{"formula": "the aqueous cleavage of the Si-Si bond of Si(SiH3)2(OH)-SiH3 (a cluster model of silicon) by HF2⁻", "case": "4 further explicit waters, etchant at 1 mol/L, associative path", "xc": "ωB97M-V/SMD//B3LYP-D4", "remark": "this method missed its lab check", "ΔG‡(25 °C, largest rise from reactants or any earlier minimum) [kJ/mol]": 72.6, "log10 of the Eyring rate constant per bond (s⁻¹) at 25 °C and 1 M etchant": 0.1, "log10 of the bimolecular Eyring rate constant per bond (L mol⁻¹ s⁻¹, 25 °C, dilute limit)": 0.1}
{"formula": "aqueous cleavage of the In-O bond of In(OH)2(H2O)-OGa(OH)2(H2O) (a cluster model of an oxide of In, Ga, Zn or Sn, such as IGZO or ITO) by HF with H3O⁺", "case": "3 further explicit waters, etchant at 1 mol/L, its parts already together, an alternative to the lowest path found, a path on which the metal first binds the new group", "xc": "ωB97M-V/SMD//B3LYP-D4", "remark": "this method missed its lab check; the metal has fewer neighbors than in many solids, so may react far more easily than its film; the metal may hold too few waters; ωB97M-V's barriers on metals are below measured ones; forms with a further bridge, which can be much lower, were left out", "ΔG‡(25 °C, largest rise from reactants or any earlier minimum) [kJ/mol]": 63.0}
{"formula": "aqueous cleavage of the Ge-O bond of Ge(GeH3)3-OGeH3 (a cluster model of germanium's native oxide) by OH⁻", "case": "3 further explicit waters, etchant at 1 mol/L, associative path", "xc": "LC-ωPBE-D3(BJ)/SMD//B3LYP-D4", "remark": "this method missed its lab check; rough, as its top isn't a saddle", "ΔG‡(25 °C, largest rise from reactants or any earlier minimum) [kJ/mol]": 38.3, "log10 of the Eyring rate constant per bond (s⁻¹) at 25 °C and 1 M etchant": 6.1}
{"formula": "joint attack of aqueous HF and H3O⁺ on cluster-modeled low-k organosilicate (Si(CH3)(OH)2-OH) with Si-O bond rupture", "case": "3 further explicit waters, etchant at 1 mol/L, its parts already together, an alternative to the lowest path found, associative path", "xc": "r2SCAN-D4/SMD//B3LYP-D4", "remark": "this method missed its lab check", "ΔG‡(25 °C, largest rise from reactants or any earlier minimum) [kJ/mol]": 61.9}
{"formula": "the aqueous oxidation of the Si-Si bond of SiHF2-SiH3 (a cluster model of silicon) by peracetic acid", "case": "3 further explicit waters, etchant at 1 mol/L, multistep oxidation", "xc": "LC-ωPBE-D3(BJ)/SMD//B3LYP-D4", "remark": "this method missed its lab check", "ΔG‡(25 °C, largest rise from reactants or any earlier minimum) [kJ/mol]": 75.3, "log10 of the Eyring rate constant per bond (s⁻¹) at 25 °C and 1 M etchant": -0.4}
{"formula": "aqueous SiH2F-H + OH⁻ reaction (Si-H bond broken)", "case": "3 further explicit waters, etchant at 1 mol/L, associative path", "xc": "r2SCAN-D4/SMD//B3LYP-D4", "remark": "this method missed its lab check", "ΔG‡(25 °C, largest rise from reactants or any earlier minimum) [kJ/mol]": 36.7, "log10 of the Eyring rate constant per bond (s⁻¹) at 25 °C and 1 M etchant": 6.4}
{"formula": "the aqueous cleavage of the Si-N bond of Si(OH)3-NH2 (a cluster model of silicon nitride) by water", "case": "6 further explicit waters, in pure water, an alternative to the lowest path found, associative path", "xc": "r2SCAN-D4/SMD//B3LYP-D4", "remark": "this method missed its lab check; ωB97M-V's Si-N barriers are far below those from measured etch rates", "ΔG‡(25 °C, largest rise from reactants or any earlier minimum) [kJ/mol]": 34.5}
{"formula": "aqueous cleavage of the Si-H bond of Si(AsH2)(SiH3)(OH)-H (a cluster model of silicon with arsenic) by water", "case": "3 further explicit waters, in pure water, an alternative to the lowest path found, associative path", "xc": "LC-ωPBE-D3(BJ)/SMD//B3LYP-D4", "remark": "this method missed its lab check", "ΔG‡(25 °C, largest rise from reactants or any earlier minimum) [kJ/mol]": 107.0}
{"formula": "hydrolytic cleavage of the aluminum–oxygen bond of the Al2O3 model compound Al(OH)F(H2O)-OAl(OH)2(H2O) by H3O⁺ in aqueous acid", "case": "3 further explicit waters, etchant at 1 mol/L, hydrolysis", "xc": "LC-ωPBE-D3(BJ)/SMD//B3LYP-D4", "remark": "this method missed its lab check; the metal has fewer neighbors than in many solids, so may react far more easily than its film; the metal may hold too few waters; ωB97M-V's barriers on metals are below measured ones; forms with a further bridge, which can be much lower, were left out", "ΔG‡(25 °C, largest rise from reactants or any earlier minimum) [kJ/mol]": 61.0, "log10 of the Eyring rate constant per bond (s⁻¹) at 25 °C and 1 M etchant": 2.1}
{"formula": "silicon nitride wet-etch step in which water, aided by HF, cleaves the Si-N bond of the model cluster Si(NHSiH3)2F-NHSiH3 in aqueous solution", "case": "3 further explicit waters, etchant at 1 mol/L, associative path", "xc": "r2SCAN-D4/SMD//B3LYP-D4", "remark": "this method missed its lab check; ωB97M-V's Si-N barriers are far below those from measured etch rates", "largest free energy barrier at 25 °C measured from the reactants or any preceding on- or off-pathway minimum [kJ/mol]": 54.9, "log10 of the Eyring rate constant per bond (s⁻¹) at 25 °C and 1 M etchant": 3.2}
{"formula": "cleavage of the P–F bond of [PH(O)2-F]⁻ by OH⁻ in water", "case": "3 further explicit waters, etchant at 1 mol/L, direct path with no adduct", "xc": "ωB97M-V/SMD//B3LYP-D4", "remark": "this method missed its lab check; continuum solvation is poor at so high a charge", "ΔG‡(25 °C, largest rise from reactants or any earlier minimum) [kJ/mol]": 81.5, "log10 of the Eyring rate constant per bond (s⁻¹) at 25 °C and 1 M etchant": -1.5, "log10 of the bimolecular Eyring rate constant per bond (L mol⁻¹ s⁻¹, 25 °C, dilute limit)": -1.5}
{"formula": "the aqueous cleavage of the Si-N bond of SiH(NH2)2-NHSiH3 (a cluster model of hydrogen-rich nitride or polysilazane) by water (helped by H3PO4)", "case": "3 further explicit waters, etchant at 1 mol/L, associative path", "xc": "LC-ωPBE-D3(BJ)/SMD//B3LYP-D4", "remark": "this method missed its lab check; probably overstates the barrier, as another protonated group would leave first; ωB97M-V's Si-N barriers are far below those from measured etch rates", "largest free energy barrier at 25 °C measured from the reactants or any preceding on- or off-pathway minimum [kJ/mol]": 71.4, "log10 of the Eyring rate constant per bond (s⁻¹) at 25 °C and 1 M etchant": 0.3}
{"formula": "aqueous Sc-O scission with the HF/H3O⁺ pair as the etchant (ScF2(H2O)-OSc(OH)2(H2O) cluster for Sc2O3)", "case": "3 further explicit waters, etchant at 1 mol/L, its parts already together, a path on which the metal first binds the new group", "xc": "ωB97M-V/C-PCM//B3LYP-D4", "remark": "this method missed its lab check; the metal has fewer neighbors than in many solids, so may react far more easily than its film; the metal may hold too few waters; ωB97M-V's barriers on metals are below measured ones; forms with a further bridge, which can be much lower, were left out", "ΔG‡(25 °C, largest rise from reactants or any earlier minimum) [kJ/mol]": 51.6, "log10 of the pseudo-first-order Eyring rate constant per bond in s⁻¹ at 25 °C and 1 mol/L preassociated etchant": 3.7}
{"formula": "aqueous-phase hydrolysis of the Ga-As linkage by water in the Ga(OH)2(H2O)-AsH2 cluster representing GaAs", "case": "1 further explicit water, in pure water, hydrolysis", "xc": "PBE0-D3(BJ)/SMD//B3LYP-D4", "remark": "this method missed its lab check; the metal has fewer neighbors than in many solids, so may react far more easily than its film; the metal may hold too few waters; ωB97M-V's barriers on metals are below measured ones", "ΔG‡(25 °C, largest rise from reactants or any earlier minimum) [kJ/mol]": 67.9, "log10 of the Eyring rate constant per bond (s⁻¹) in pure water at 25 °C": 0.9}
{"formula": "Si–H bond cleavage in Si(OH)2F-H by H2O in aqueous solution", "case": "3 further explicit waters, in pure water, an alternative to the lowest path found, associative path", "xc": "DLPNO-CCSD(T)/CBS//B3LYP-D4 plus ωB97M-V/SMD solvation", "remark": "this method missed its lab check", "ΔG‡(25 °C, largest rise from reactants or any earlier minimum) [kJ/mol]": 102.8}
{"formula": "aq. HO2⁻ oxidation of GeHF2-SiH3 (Ge-Si bond, cluster model for SiGe)", "case": "3 further explicit waters, etchant at 1 mol/L, multistep oxidation", "xc": "r2SCAN-D4/SMD//B3LYP-D4", "remark": "this method missed its lab check; ωB97M-V's barriers for Ge and SiGe are far above those from measured etch rates", "largest free energy barrier at 25 °C measured from the reactants or any preceding on- or off-pathway minimum [kJ/mol]": 46.3, "log10 of the Eyring rate constant per bond (s⁻¹) at 25 °C and 1 M etchant": 4.7}
{"formula": "Si-N bond scission by aqueous H3PO4 in Si(NH2)2(OH)-NH2 (a model cluster for Si3N4)", "case": "3 further explicit waters, etchant at 1 mol/L, an alternative to the lowest path found, associative path", "xc": "PBE0-D3(BJ)/SMD//B3LYP-D4", "remark": "this method missed its lab check; ωB97M-V's Si-N barriers are far below those from measured etch rates", "ΔG‡(25 °C, largest rise from reactants or any earlier minimum) [kJ/mol]": 44.3}
{"formula": "aqueous cleavage of the Si-O bond of Si(OSiH3)2(CH3)-OSiH3 (a cluster model of a low-k organosilicate) by water (helped by F⁻)", "case": "3 further explicit waters, etchant at 1 mol/L, an alternative to the lowest path found, direct path with no adduct", "xc": "ωB97M-V/C-PCM//B3LYP-D4", "remark": "this method missed its lab check", "ΔG‡(25 °C, largest rise from reactants or any earlier minimum) [kJ/mol]": 117.2}
{"formula": "aqueous-phase hydrolysis of the Si-O linkage by water in the Si(OSiH3)2(OH)-OSiH3 cluster representing SiO2", "case": "3 further explicit waters, in pure water, associative path", "xc": "r2SCAN-D4/SMD//B3LYP-D4", "remark": "this method missed its lab check", "ΔG‡(25 °C, largest rise from reactants or any earlier minimum) [kJ/mol]": 72.4, "log10 of the Eyring rate constant per bond (s⁻¹) in pure water at 25 °C": 0.1}
{"formula": "Si-O scission by HF(aq) in Si(OH)3-OAl(OH)2(H2O) (Al silicate cluster)", "case": "3 further explicit waters, etchant at 1 mol/L, associative path", "xc": "ωB97M-V/C-PCM//B3LYP-D4", "remark": "this method missed its lab check; the metal has fewer neighbors than in many solids, so may react far more easily than its film; the metal may hold too few waters; forms with a further bridge, which can be much lower, were left out", "ΔG‡(25 °C, largest rise from reactants or any earlier minimum) [kJ/mol]": 69.7, "log10 of the Eyring rate constant per bond (s⁻¹) at 25 °C and 1 M etchant": 0.6}
{"formula": "the aqueous oxidation of the Si-Si bond of SiH2-SiH2 in the ring SiH2(SiH2)5 (a cluster model of amorphous silicon) by HO2⁻", "case": "3 further explicit waters, etchant at 1 mol/L, an alternative to the lowest path found, multistep oxidation", "xc": "ωB97M-V/C-PCM//B3LYP-D4", "remark": "this method missed its lab check", "ΔG‡(25 °C, largest rise from reactants or any earlier minimum) [kJ/mol]": 53.8}
{"formula": "Si-O bond scission in Si(OH)3-OZr(OH)3 (Zr silicate cluster model) by aqueous F⁻", "case": "3 further explicit waters, etchant at 1 mol/L, an alternative to the lowest path found, associative path", "xc": "r2SCAN-D4/SMD//B3LYP-D4", "remark": "this method missed its lab check; the metal has fewer neighbors than in many solids, so may react far more easily than its film; the metal may hold too few waters; forms with a further bridge, which can be much lower, were left out", "ΔG‡(25 °C, largest rise from reactants or any earlier minimum) [kJ/mol]": 61.8}
{"formula": "aqueous cleavage of the In-O bond of In(OH)2(H2O)-OSn(OH)3 (a cluster model of an oxide of In, Ga, Zn or Sn, such as IGZO or ITO) by H2O2 (keeping its O-O bond)", "case": "3 further explicit waters, etchant at 1 mol/L, a path on which the metal first binds the new group", "xc": "ωB97M-V/C-PCM//B3LYP-D4", "remark": "this method missed its lab check; the metal has fewer neighbors than in many solids, so may react far more easily than its film; the metal may hold too few waters; ωB97M-V's barriers on metals are below measured ones; forms with a further bridge, which can be much lower, were left out", "ΔG‡(25 °C, largest rise from reactants or any earlier minimum) [kJ/mol]": 52.9, "log10 of the Eyring rate constant per bond (s⁻¹) at 25 °C and 1 M etchant": 3.5}
{"formula": "aqueous cleavage of the Si-F bond of Si(OSiH3)2(OH)-F (a cluster model of fluorinated SiO2) by OH⁻", "case": "3 further explicit waters, etchant at 1 mol/L, associative path", "xc": "ωB97M-V/SMD//B3LYP-D4", "remark": "this method missed its lab check", "ΔG‡(25 °C, largest rise from reactants or any earlier minimum) [kJ/mol]": 61.2, "log10 of the Eyring rate constant per bond (s⁻¹) at 25 °C and 1 M etchant": 2.1, "log10 of the bimolecular Eyring rate constant per bond (L mol⁻¹ s⁻¹, 25 °C, dilute limit)": 7.1}
{"formula": "F⁻-induced Si–O scission of Si(NHSiH3)(OSiH3)(OH)-OSiH3 (SiON cluster model) in water", "case": "3 further explicit waters, etchant at 1 mol/L, associative path", "xc": "ωB97M-V/C-PCM//B3LYP-D4", "remark": "this method missed its lab check", "ΔG‡(25 °C, largest rise from reactants or any earlier minimum) [kJ/mol]": 62.4, "log10 of the Eyring rate constant per bond (s⁻¹) at 25 °C and 1 M etchant": 1.9}
{"formula": "aqueous cleavage of the Si-O bond of SiF3-OSO2OH (a cluster model of SiO2 in sulfuric acid) by F⁻", "case": "3 further explicit waters, etchant at 1 mol/L, an alternative to the lowest path found, associative path", "xc": "r2SCAN-D4/SMD//B3LYP-D4", "remark": "this method missed its lab check", "ΔG‡(25 °C, largest rise from reactants or any earlier minimum) [kJ/mol]": 20.4}
{"formula": "oxidative reaction of H2O2 with the Ge–H bond of Ge(SiH3)2F–H (a molecular model of SiGe) in aqueous medium", "case": "3 further explicit waters, etchant at 1 mol/L, a second alternative to the lowest path found, multistep oxidation", "xc": "PBE0-D3(BJ)/SMD//B3LYP-D4", "remark": "this method missed its lab check; rough, as a constrained structure stands in for a saddle; a closed shell was kept, though an open one is lower; ωB97M-V's barriers for Ge and SiGe are far above those from measured etch rates", "ΔG‡(25 °C, largest rise from reactants or any earlier minimum) [kJ/mol]": 134.0}
{"formula": "the aqueous cleavage of the Hf-O bond of Hf(OH)2F-OHf(OH)3 (a cluster model of HfO2) by OH⁻", "case": "3 further explicit waters, etchant at 1 mol/L, hydrolysis", "xc": "ωB97M-V/C-PCM//B3LYP-D4", "remark": "this method missed its lab check; the metal has fewer neighbors than in many solids, so may react far more easily than its film; the metal may hold too few waters; ωB97M-V's barriers on metals are below measured ones; forms with a further bridge, which can be much lower, were left out", "ΔG‡(25 °C, largest rise from reactants or any earlier minimum) [kJ/mol]": 62.9, "log10 of the Eyring rate constant per bond (s⁻¹) at 25 °C and 1 M etchant": 1.8}
{"formula": "wet-etch step in which aqueous HF and H3O⁺ together break the Si-N bond of SiH(NH2)2-NHSiH3 (a cluster representing high-hydrogen-content nitride or polysilazane)", "case": "3 further explicit waters, etchant at 1 mol/L, its parts already together, an alternative to the lowest path found, associative path", "xc": "ωB97M-V/C-PCM//B3LYP-D4", "remark": "this method missed its lab check; ωB97M-V's Si-N barriers are far below those from measured etch rates", "ΔG‡(25 °C, largest rise from reactants or any earlier minimum) [kJ/mol]": 33.5}
{"formula": "the aqueous cleavage of the Ge-Ge bond of Ge(GeH3)(OH)2-GeH3 (a cluster model of germanium) by acid hydrolysis with H3O⁺", "case": "3 further explicit waters, etchant at 1 mol/L, direct path with no adduct", "xc": "LC-ωPBE-D3(BJ)/SMD//B3LYP-D4", "remark": "this method missed its lab check; probably too high, as the hydronium must stay beside the bond; ωB97M-V's barriers for Ge and SiGe are far above those from measured etch rates", "ΔG‡(25 °C, largest rise from reactants or any earlier minimum) [kJ/mol]": 193.1, "log10 of the Eyring rate constant per bond (s⁻¹) at 25 °C and 1 M etchant": -21.0}
{"formula": "cleavage by aqueous HF of the Ti–N bond in a Ti(OH)3-NHTi(OH)3 cluster modeling the oxidized surface of titanium nitride", "case": "3 further explicit waters, etchant at 1 mol/L, a path on which the metal first binds the new group", "xc": "ωB97M-V/SMD//B3LYP-D4", "remark": "this method missed its lab check; the metal has fewer neighbors than in many solids, so may react far more easily than its film; the metal may hold too few waters; ωB97M-V's barriers on metals are below measured ones; forms with a further bridge, which can be much lower, were left out", "ΔG‡(25 °C, largest rise from reactants or any earlier minimum) [kJ/mol]": 22.3, "log10 of the Eyring rate constant per bond (s⁻¹) at 25 °C and 1 M etchant": 8.9}
{"formula": "joint attack of aqueous HF and H3O⁺ on cluster-modeled low-k organosilicate (Si(CH3)(OH)2-OSi(OH)3) with Si-O bond rupture", "case": "3 further explicit waters, etchant at 1 mol/L, its parts already together, an alternative to the lowest path found, associative path", "xc": "LC-ωPBE-D3(BJ)/SMD//B3LYP-D4", "remark": "this method missed its lab check", "ΔG‡(25 °C, largest rise from reactants or any earlier minimum) [kJ/mol]": 68.6}